Simulation summary

RPBE gives Zn diffusion along the coincidence interface of Cu(111) with β-Si3N4(0001) (matched at 9:1 surface cells, rotated by 0°, Si3N4 strained by -0.3% and -0.3%) (remark: the same calculation in r2SCAN missed its lab check; an idealized interface; may depend on the cell's width) an activation energy difference relative to bulk diffusion, along the easiest direction of -0.23 eV and an activation enthalpy of s·δ·D_gb relative to volume diffusion, lowest-energy direction of -0.34 eV. PBEsol predicts that Zr diffusion along the Σ13 (320)[001] symmetric tilt grain boundary in fcc Cu (remark: the same calculation in r2SCAN missed its lab check; may depend on the cell's width) has an activation energy difference relative to bulk diffusion, along the easiest direction of -0.10 eV and an activation enthalpy of s·δ·D_gb relative to volume diffusion, lowest-energy direction of -1.38 eV. PBEsol gives Si self-diffusion along the Σ9 (221)[1-10] symmetric tilt grain boundary in diamond-cubic Si (charge 0) (remark: not checked against measurements; not relaxed in its magnetic state) an activation energy difference relative to bulk diffusion, along the easiest direction of -0.95 eV.